Computed values

| crystal | case | theory | remark | result |
|---|---|---|---|---|
| clean Si(001)-(2×1) | reaction SiH2Cl2(g) → SiHCl2* + H* (dissociative adsorption) at the two atoms of one dimer (bare Si and bare Si), A = 2.36 nm² per surface cell | rev-vdW-DF2//r2SCAN+rVV10 | not checked against measurements | adsorption energy before reaction (negative if bound) -0.37 eV; product energy referenced to the separated reactants -2.18 eV |
| (101) surface of α-cristobalite SiO2 with 4.9 fluorine atoms per square nanometer | etch step (*O)SiF3 + FNO(g) → *ONO + SiF4(g) (FNO breaking the last Si-O back bond; once the site has reacted with 2 HF), simulation cell of 1.63 nm² | HSE06-D3(BJ)//r2SCAN+rVV10 | not checked against measurements | reactant adsorption energy (negative if bound) -0.40 eV; E_rxn (non-interacting products minus non-interacting reactants) 0.02 eV; ΔE on going from isolated reactants to isolated products at the preferred site among those tested -0.04 eV; ΔE (separated reactants → adsorbed products) -0.20 eV; desorption energy E_des of the volatile product 0.22 eV |